DFT results

Q: What does HSE06 ΔSCF on r2SCAN geometries give for an In atom (neighbours O at 2.00, 2.06, 2.11 and 2.23 Å; nearest metal In at 3.28 Å; 2.29 Å from the defect) at an O vacancy (charge +2; the missing O was bonded to 4 In; nearest metals In at 2.1 Å, In at 2.3 Å, In at 2.7 Å, In at 2.9 Å and In at 3.2 Å) in amorphous In-Ga-Zn oxide (In:Ga:Zn = 10:1:1) (remark: not checked against measurements; a learned potential made the glass; without the cell's charged background, about 0.2 eV higher per unit of positive charge)?
A: The indium 3d core-level binding energy minus its mean value in the film without defects is 0.66 eV.

Q: What does LAK ΔSCF on r2SCAN geometries give for an In atom (neighbours O at 2.05, 2.10, 2.12, 2.13 and 2.19 Å; nearest metal Ga at 2.84 Å) in amorphous InGaZnO4 of low density (4.75 g/cm³) (defect-free, quenched sample 1) (remark: not checked against measurements; a learned potential made the glass)?
A: The indium 3d core-level binding energy minus its mean value in the film without defects is -0.07 eV.

Q: What does r2SCAN ΔSCF give for an In atom (neighbours O at 2.10, 2.11, 2.16, 2.24, 2.24 and 2.42 Å; nearest metal Zn at 3.26 Å) in amorphous indium gallium zinc oxide with an atomic ratio of In:Ga:Zn = 2:1:1 (no defects, quench #6) (remark: not checked against measurements; a learned potential made the glass)?
A: The indium 3d core-level binding energy minus its mean value in the film without defects is -0.36 eV.

Q: What does HSE06 ΔSCF on r2SCAN geometries give for As_{O} in bixbyite indium(III) oxide (charge +1, atom: In with 4 O at 2.08 to 2.18 Å and 1 As at 2.40 Å, 2.4 Å from the defect) (remark: such values missed their lab check, which had only other elements)?
A: The In 3d XPS chemical shift vs. the equivalent site in the defect-free crystal is 0.34 eV and the In 3d core-level binding energy shift relative to the average over In sites in the perfect crystal is 0.36 eV.

Task: estimate the LAK ΔSCF on r2SCAN geometries result for an In atom (neighbours O at 2.15, 2.16, 2.16, 2.28 and 2.35 Å; H at 1.93 Å; nearest metal Ga at 3.14 Å; 1.93 Å from the defect) at an O vacancy holding two H (charge +2; as one H on metal and a hydroxyl; the missing O was bonded to 4 In; nearest metals In at 2.1 Å, In at 2.3 Å, In at 2.6 Å, In at 2.6 Å and In at 3.3 Å) in amorphous indium gallium zinc oxide with an atomic ratio of In:Ga:Zn = 4:2:3 (remark: not checked against measurements; a learned potential made the glass; without the cell's charged background, about 0.2 eV higher per unit of positive charge).
Answer: indium 3d core-level binding energy minus its mean value in the film without defects 0.22 eV